With r2SCAN, we obtain for monoclinic Ag3CuF7 (space group Cm) a mean phonon frequency (Ag) of 104 cm-1, a mean phonon frequency (Cu) of 256 cm-1 and a mean phonon frequency (F) of 248 cm-1.